Calculated properties

attack of aqueous F⁻ on the oxide of SiGe (modeled by the Ge(OH)F2-OSiH3 cluster) with rupture of the Ge–O bond, plus 3 explicit H2O, etchant conc. 1 M, proceeding associatively
functional: r²SCAN-D4/SMD//B3LYP-D4
remark: this method missed its lab check
Gibbs free energy of the reactant complex relative to the separated reactants at 25 °C: 8.7 kJ mol⁻¹
first transition-state free energy referenced to the reactants at infinite separation (germanium–oxygen bond formation, 25 °C): 9.1 kJ mol⁻¹
free energy of intermediate 1 (adduct) at 25 °C with respect to the separated reactants: -24.5 kJ mol⁻¹
Gibbs energy ΔG of the 2nd intermediate (addition complex) relative to the infinitely separated reactants at 25 °C: -37.2 kJ mol⁻¹
ΔG‡ of TS3 for Ge–F formation with H transfer at 25 °C, measured from the separated reactants: -11.6 kJ mol⁻¹
Gibbs free energy change for forming the third intermediate (adduct) from the isolated reactants at 25 °C: -21.5 kJ mol⁻¹

acid hydrolysis of the W–N bond by aqueous H3O⁺ in the WO2(OH)-NHWO2OH cluster model of an oxidized tungsten nitride surface, with 3 extra water molecules treated explicitly, 1 mol L⁻¹ etchant, via hydrolysis
functional: LC-ωPBE-D3(BJ)/SMD//B3LYP-D4
remark: this method missed its lab check; includes the metal's uptake of water; the metal may hold too few waters; forms with a further bridge, which can be much lower, were left out
Gibbs free energy of the reactant complex relative to the separated reactants at 25 °C: -51.0 kJ mol⁻¹
ΔG‡ (W–N cleavage, 25 °C, vs. separated reactants): -5.8 kJ mol⁻¹
product-complex free energy at 25 °C, referenced to the free reactants: -95.7 kJ mol⁻¹

oxidation of the Ge-Ge bond in the GeH(OH)2-GeH3 cluster (a model for germanium) by H2O2 in the presence of NH3 in aqueous medium, stepwise oxidation mechanism, with 3 additional explicit waters, etchant as a preformed complex at 1 M
functional: LC-ωPBE-D3(BJ)/SMD//B3LYP-D4
remark: this method missed its lab check
Gibbs free energy of the reactant complex relative to the separated reactants at 25 °C: 25.2 kJ mol⁻¹
relative Gibbs energy of the intermediate adduct (25 °C, separated reactants taken as zero): 46.6 kJ mol⁻¹
relative Gibbs energy of TS2 at 25 °C (forming Ge-O, breaking Ge-Ge and O-O, transferring H, separated reactants = 0): 136.1 kJ mol⁻¹
product-complex free energy at 25 °C, referenced to the free reactants: -346.5 kJ mol⁻¹

B–O bond cleavage in BF2-OSi(OH)3 (a borosilicate glass cluster model) by H2F3⁻ in aqueous solution, plus 3 explicit H2O, etchant conc. 1 M, proceeding associatively
functional: PBE0-D3(BJ)/SMD//B3LYP-D4
remark: this method missed its lab check
Gibbs free energy of the reactant complex relative to the separated reactants at 25 °C: 4.5 kJ mol⁻¹
free energy of intermediate 1 (adduct) at 25 °C with respect to the separated reactants: -40.7 kJ mol⁻¹
Gibbs energy ΔG of the 2nd intermediate (addition complex) relative to the infinitely separated reactants at 25 °C: -22.3 kJ mol⁻¹
Gibbs energy of the third transition state relative to the separated reactants (B-F forms and B-O breaks, 25 °C): 24.4 kJ/mol
product-complex free energy at 25 °C, referenced to the free reactants: -73.0 kJ mol⁻¹

aqueous InCl2(H2O)-NHIn(OH)2(H2O) + H3PO4 reaction (In–N cleavage, InN cluster model), 3 additional explicit water molecules, 1 M etchant, pathway in which the metal first binds the incoming group
functional: ωB97M-V/C-PCM//B3LYP-D4
remark: this method missed its lab check; includes the metal's uptake of water; the metal may hold too few waters; forms with a further bridge, which can be much lower, were left out
Gibbs free energy of the reactant complex relative to the separated reactants at 25 °C: -64.3 kJ mol⁻¹
first transition-state free energy referenced to the reactants at infinite separation (indium–oxygen bond formation, 25 °C): -61.3 kJ mol⁻¹
Gibbs free energy of the first intermediate (bond intact, new non-water ligand on the metal) relative to the separated reactants at 25 °C: -98.0 kJ mol⁻¹
Gibbs free energy of TS2 (In–O bond formation) relative to the separated reactants at 25 °C: -91.4 kJ mol⁻¹
second-intermediate free energy referenced to the free reactants (bond not yet broken, entering group other than water bonded to the metal, 25 °C): -88.3 kJ mol⁻¹
Gibbs energy of the third transition state relative to the separated reactants (In-N breaks, In-O breaks and H transfer, 25 °C): -30.8 kJ/mol

the aqueous cleavage of the Zn-O bond of Zn(OH)(H2O)2-OSn(OH)3 (a cluster model of an oxide of In, Ga, Zn or Sn, such as IGZO or ITO) by oxalic acid, 3 further explicit waters, etchant at 1 mol/L, a path on which the metal first binds the new group
functional: ωB97M-V/SMD//B3LYP-D4
remark: this method missed its lab check; includes the metal's uptake of water; the metal may hold too few waters; forms with a further bridge, which can be much lower, were left out
Gibbs free energy of the reactant complex relative to the separated reactants at 25 °C: -136.0 kJ mol⁻¹
first transition-state free energy referenced to the reactants at infinite separation (zinc–oxygen bond formation, 25 °C): -135.8 kJ mol⁻¹
Gibbs free energy of TS2 (Zn–O bond formation) relative to the separated reactants at 25 °C: -142.6 kJ mol⁻¹
second-intermediate free energy referenced to the free reactants (bond not yet broken, entering group other than water bonded to the metal, 25 °C): -151.0 kJ mol⁻¹
Gibbs free energy of TS3 (Zn-O bond cleavage) relative to the separated reactants at 25 °C: -141.1 kJ mol⁻¹

neutral Si–N hydrolysis of Si(NH2)3-NH2 (Si3N4 cluster model) in water, model with 2 extra explicit waters, reacting associatively in pure water
functional: r²SCAN-D4/SMD//B3LYP-D4
remark: this method missed its lab check
Gibbs free energy of the reactant complex relative to the separated reactants at 25 °C: 5.9 kJ mol⁻¹
first transition-state free energy referenced to the reactants at infinite separation (silicon–oxygen bond formation, 25 °C): 67.9 kJ mol⁻¹
relative Gibbs energy of the intermediate adduct (25 °C, separated reactants taken as zero): -13.6 kJ mol⁻¹
Gibbs energy at 25 °C of the second transition state, where the silicon–nitrogen bond breaks, referenced to infinitely separated reactants: -9.0 kJ mol⁻¹
product-complex free energy at 25 °C, referenced to the free reactants: -61.3 kJ mol⁻¹

Zr-O bond breaking by HF(aq) plus H3O⁺(aq) in ZrO2 modeled as a Zr(OH)2F-OZr(OH)3 cluster, microsolvated by 3 additional H2O, c(preassociated etchant) = 1 mol/L, entering ligand first adds to the metal center
functional: PBE0-D3(BJ)/SMD//B3LYP-D4
remark: this method missed its lab check; includes the metal's uptake of water; the metal may hold too few waters; forms with a further bridge, which can be much lower, were left out
Gibbs free energy of the reactant complex relative to the separated reactants at 25 °C: -107.6 kJ mol⁻¹
relative Gibbs energy of TS2 (2 H transfers, 25 °C, separated reactants = 0): -106.8 kJ mol⁻¹
Gibbs free energy of TS3 (Zr-O bond cleavage) relative to the separated reactants at 25 °C: -93.5 kJ mol⁻¹

the aqueous cleavage of the Si-O bond of Si(OSiH3)3-OH (a cluster model of SiO2) by water (helped by NH3), 3 further explicit waters, etchant at 1 mol/L, associative path
functional: ωB97M-V/SMD//B3LYP-D4
remark: this method missed its lab check
Gibbs free energy of the reactant complex relative to the separated reactants at 25 °C: 9.6 kJ mol⁻¹
first transition-state free energy referenced to the reactants at infinite separation (silicon–oxygen bond formation, 25 °C): 58.3 kJ mol⁻¹
free energy of intermediate 1 (adduct) at 25 °C with respect to the separated reactants: 47.3 kJ mol⁻¹
Gibbs energy ΔG of the 2nd intermediate (addition complex) relative to the infinitely separated reactants at 25 °C: 33.9 kJ mol⁻¹
Gibbs free energy of TS3 (H transfer) relative to the separated reactants at 25 °C: 56.0 kJ mol⁻¹
Gibbs free energy of the fourth transition state (Si-O bond cleavage) relative to the separated reactants at 25 °C: 56.7 kJ mol⁻¹

reaction of the OH⁻ ion with Ge(GeH3)(SiH3)2-H (a cluster model of SiGe) in water that breaks the Ge-H bond, 3 additional explicit water molecules, 1 M etchant, direct pathway without adduct formation
functional: LC-ωPBE-D3(BJ)/SMD//B3LYP-D4
remark: this method missed its lab check
Gibbs free energy of the reactant complex relative to the separated reactants at 25 °C: 33.1 kJ mol⁻¹
activation free energy ΔG‡ for Ge–H scission with Ge–O bond formation and H transfer at 25 °C (referenced to infinitely separated reactants): 137.6 kJ mol⁻¹
product-complex free energy at 25 °C, referenced to the free reactants: 31.6 kJ mol⁻¹

neutral Si–N hydrolysis of Si(OH)3-NHSiH3 (Si3N4 cluster model) in water, model with 6 extra explicit waters, reacting associatively in pure water
functional: LC-ωPBE-D3(BJ)/SMD//B3LYP-D4
remark: this method missed its lab check
Gibbs free energy of the reactant complex relative to the separated reactants at 25 °C: 11.6 kJ mol⁻¹
first transition-state free energy referenced to the reactants at infinite separation (silicon–oxygen bond formation, 25 °C): 67.4 kJ mol⁻¹
relative Gibbs energy of the intermediate adduct (25 °C, separated reactants taken as zero): 64.2 kJ mol⁻¹
Gibbs energy at 25 °C of the second transition state, where the silicon–nitrogen bond breaks, referenced to infinitely separated reactants: 70.9 kJ mol⁻¹
product-complex free energy at 25 °C, referenced to the free reactants: -15.3 kJ mol⁻¹

Sc-O bond breaking by HF(aq) plus H3O⁺(aq) in Sc2O3 modeled as a Sc(OH)2(H2O)-OSc(OH)2(H2O) cluster, microsolvated by 3 additional H2O, c(preassociated etchant) = 1 mol/L, entering ligand first adds to the metal center
functional: LC-ωPBE-D3(BJ)/SMD//B3LYP-D4
remark: this method missed its lab check; includes the metal's uptake of water; the metal may hold too few waters; forms with a further bridge, which can be much lower, were left out
Gibbs free energy of the reactant complex relative to the separated reactants at 25 °C: -160.8 kJ mol⁻¹
first transition-state free energy referenced to the reactants at infinite separation (scandium–fluorine bond formation, 25 °C): -134.2 kJ mol⁻¹
Gibbs energy at 25 °C of the second transition state, where the scandium–oxygen bond breaks, referenced to infinitely separated reactants: -140.8 kJ mol⁻¹
product-complex free energy at 25 °C, referenced to the free reactants: -177.1 kJ mol⁻¹

Ge–Si bond oxidation in Ge(SiH3)(OH)2-SiH3 (SiGe cluster model) by aqueous H2SO5, stepwise oxidation mechanism, with 3 additional explicit waters, etchant as a preformed complex at 1 M
functional: ωB97M-V/C-PCM//B3LYP-D4
remark: this method missed its lab check
Gibbs free energy of the reactant complex relative to the separated reactants at 25 °C: 0.6 kJ mol⁻¹

nucleophilic cleavage of the Si–Br bond in Si(SiH3)3–Br (a cluster model for Si following a halogen etch) by the F⁻ anion in aqueous media, plus 6 explicit H2O, etchant conc. 1 M, proceeding associatively
functional: ωB97M-V/SMD//B3LYP-D4
remark: this method missed its lab check
Gibbs free energy of the reactant complex relative to the separated reactants at 25 °C: 19.8 kJ mol⁻¹
relative Gibbs energy of the intermediate adduct (25 °C, separated reactants taken as zero): -37.4 kJ mol⁻¹
product-complex free energy at 25 °C, referenced to the free reactants: -52.7 kJ mol⁻¹

Ta–O bond scission in TaO(OH)2-OTaO(OH)2, a molecular model of Ta2O5, via acidic hydrolysis with H3O⁺ in water, with 2 extra water molecules treated explicitly, 1 mol L⁻¹ etchant, via hydrolysis
functional: LC-ωPBE-D3(BJ)/SMD//B3LYP-D4
remark: this method missed its lab check; includes the metal's uptake of water; the metal may hold too few waters; forms with a further bridge, which can be much lower, were left out
Gibbs free energy of the reactant complex relative to the separated reactants at 25 °C: -85.8 kJ mol⁻¹

aqueous AlF2(H2O)-OAl(OH)2(H2O) + H3PO4 reaction (Al–O cleavage, Al2O3 cluster model), 3 additional explicit water molecules, 1 M etchant, pathway in which the metal first binds the incoming group
functional: LC-ωPBE-D3(BJ)/SMD//B3LYP-D4
remark: this method missed its lab check; includes the metal's uptake of water; the metal may hold too few waters; forms with a further bridge, which can be much lower, were left out
Gibbs free energy of the reactant complex relative to the separated reactants at 25 °C: -46.0 kJ mol⁻¹
first transition-state free energy referenced to the reactants at infinite separation (aluminum–oxygen bond formation, 25 °C): -19.4 kJ mol⁻¹
G(intermediate) − G(separated reactants) at 25 °C (bond intact, new non-aqua ligand on the metal): -58.6 kJ mol⁻¹
Gibbs energy at 25 °C of the second transition state, where the aluminum–oxygen bond breaks, referenced to infinitely separated reactants: -20.5 kJ mol⁻¹
product-complex free energy at 25 °C, referenced to the free reactants: -51.0 kJ mol⁻¹

aqueous hydrolysis of the Si-O bond of the silicon cluster model SiH(SiH3)2-OH, model with 3 extra explicit waters, reacting associatively in pure water
functional: DLPNO-CCSD(T)/CBS//B3LYP-D4 plus ωB97M-V/SMD solvation
remark: this method missed its lab check
Gibbs free energy of the reactant complex relative to the separated reactants at 25 °C: 15.4 kJ mol⁻¹
free energy of intermediate 1 (adduct) at 25 °C with respect to the separated reactants: 106.8 kJ mol⁻¹
Gibbs energy ΔG of the 2nd intermediate (addition complex) relative to the infinitely separated reactants at 25 °C: 92.1 kJ mol⁻¹
Gibbs free energy of TS3 (Si-O bond cleavage) relative to the separated reactants at 25 °C: 94.3 kJ mol⁻¹
product-complex free energy at 25 °C, referenced to the free reactants: 15.2 kJ mol⁻¹

the aqueous cleavage of the Si-O bond of Si(OH)3-OB(OH)2 (a cluster model of borosilicate glass) by H3PO4 with H3O⁺, 3 further explicit waters, etchant at 1 mol/L, its parts already together, associative path
functional: r²SCAN-D4/SMD//B3LYP-D4
remark: this method missed its lab check
Gibbs free energy of the reactant complex relative to the separated reactants at 25 °C: 22.1 kJ mol⁻¹
first transition-state free energy referenced to the reactants at infinite separation (silicon–oxygen bond formation, 25 °C): 56.5 kJ mol⁻¹
free energy of intermediate 1 (adduct) at 25 °C with respect to the separated reactants: 42.7 kJ mol⁻¹
free energy of the hydrogen-transfer transition state TS2 with respect to the isolated reactants at 25 °C: 55.3 kJ mol⁻¹
Gibbs energy ΔG of the 2nd intermediate (addition complex) relative to the infinitely separated reactants at 25 °C: 54.1 kJ mol⁻¹
Gibbs free energy of TS3 (Si-O bond cleavage) relative to the separated reactants at 25 °C: 59.5 kJ mol⁻¹

aqueous Hf(OH)3-OHf(OH)3 + H3PO4 reaction (Hf–O cleavage, HfO2 cluster model), 3 additional explicit water molecules, 1 M etchant, pathway in which the metal first binds the incoming group
functional: PBE0-D3(BJ)/SMD//B3LYP-D4
remark: this method missed its lab check; includes the metal's uptake of water; the metal may hold too few waters; forms with a further bridge, which can be much lower, were left out
Gibbs free energy of the reactant complex relative to the separated reactants at 25 °C: -93.1 kJ mol⁻¹
first transition-state free energy referenced to the reactants at infinite separation (hafnium–oxygen bond formation, 25 °C): -80.1 kJ mol⁻¹
G(intermediate) − G(separated reactants) at 25 °C (bond intact, new non-aqua ligand on the metal): -125.8 kJ mol⁻¹
Gibbs energy at 25 °C of the second transition state, where the hafnium–oxygen bond breaks, referenced to infinitely separated reactants: -90.5 kJ mol⁻¹
product-complex free energy at 25 °C, referenced to the free reactants: -95.6 kJ mol⁻¹

the aqueous cleavage of the Ge-Ge bond of Ge(OH)3-GeH3 (a cluster model of germanium) by NH2O⁻, 3 further explicit waters, etchant at 1 mol/L, associative path
functional: LC-ωPBE-D3(BJ)/SMD//B3LYP-D4
remark: this method missed its lab check
Gibbs free energy of the reactant complex relative to the separated reactants at 25 °C: -5.5 kJ mol⁻¹
first transition-state free energy referenced to the reactants at infinite separation (germanium–oxygen bond formation, 25 °C): 20.4 kJ mol⁻¹
free energy of intermediate 1 (adduct) at 25 °C with respect to the separated reactants: 2.6 kJ mol⁻¹
G(TS2) − G(separated reactants) for the Ge–Ge bond-breaking step at 25 °C: 91.8 kJ mol⁻¹
relative free energy of the bond-cleaved second intermediate bearing a new group on its center (25 °C, sum of isolated reactants set to zero): 75.3 kJ mol⁻¹
Gibbs free energy of TS3 (H transfer) relative to the separated reactants at 25 °C: 88.8 kJ mol⁻¹

Zn-Te bond breaking by OH⁻(aq) in ZnTe modeled as a Zn(OH)(H2O)2-TeH cluster, with 3 extra water molecules treated explicitly, 1 mol L⁻¹ etchant, via hydrolysis
functional: LC-ωPBE-D3(BJ)/SMD//B3LYP-D4
remark: this method missed its lab check; includes the metal's uptake of water; the metal may hold too few waters
Gibbs free energy of the reactant complex relative to the separated reactants at 25 °C: -22.5 kJ mol⁻¹
ΔG(separated reactants → TS, 25 °C) for concerted Zn–O formation and Zn–Te cleavage: 19.9 kJ mol⁻¹
product-complex free energy at 25 °C, referenced to the free reactants: 9.5 kJ mol⁻¹

aqueous etching of the Hf-O bond in a Hf(OH)3-OZr(OH)3 cluster modelling doped or mixed HfO2 by anionic OH⁻, with 3 extra water molecules treated explicitly, 1 mol L⁻¹ etchant, via hydrolysis
functional: ωB97M-V/SMD//B3LYP-D4
remark: this method missed its lab check; includes the metal's uptake of water; the metal may hold too few waters; forms with a further bridge, which can be much lower, were left out
Gibbs free energy of the reactant complex relative to the separated reactants at 25 °C: -137.3 kJ mol⁻¹
ΔG‡ (Hf–O cleavage, 25 °C, vs. separated reactants): -74.9 kJ mol⁻¹

Zn–Te bond oxidation in Zn(OH)(H2O)2-TeH (ZnTe cluster model) by aqueous H2O2, stepwise oxidative pathway, 1 M etchant, 3 added explicit waters
functional: PBE0-D3(BJ)/SMD//B3LYP-D4
remark: this method missed its lab check; includes the metal's uptake of water; the metal may hold too few waters
Gibbs free energy of the reactant complex relative to the separated reactants at 25 °C: -12.6 kJ mol⁻¹
Gibbs free energy of the first transition state (Zn-O bond formation and H transfer) relative to the separated reactants at 25 °C: 23.1 kJ mol⁻¹
G(intermediate) − G(separated reactants) at 25 °C (bond intact, new non-aqua ligand on the metal): -7.7 kJ mol⁻¹
G(TS2) − G(separated reactants) at 25 °C (TS2: Te–O formation, Zn–Te and O–O cleavage, H transfer): 73.2 kJ mol⁻¹
product-complex free energy at 25 °C, referenced to the free reactants: -194.6 kJ mol⁻¹

the aqueous cleavage of the Hf-O bond of Hf(OH)3-OY(OH)2(H2O) (a cluster model of doped or mixed HfO2) by HF2⁻, 3 further explicit waters, etchant at 1 mol/L, a path on which the metal first binds the new group
functional: r²SCAN-D4/SMD//B3LYP-D4
remark: this method missed its lab check; includes the metal's uptake of water; the metal may hold too few waters; forms with a further bridge, which can be much lower, were left out
Gibbs free energy of the reactant complex relative to the separated reactants at 25 °C: -109.0 kJ mol⁻¹
Gibbs free energy of TS2 (Hf–F bond formation) relative to the separated reactants at 25 °C: -106.1 kJ mol⁻¹
second-intermediate free energy referenced to the free reactants (bond not yet broken, entering group other than water bonded to the metal, 25 °C): -174.2 kJ mol⁻¹
Gibbs free energy of TS3 (Hf-O bond cleavage) relative to the separated reactants at 25 °C: -109.7 kJ mol⁻¹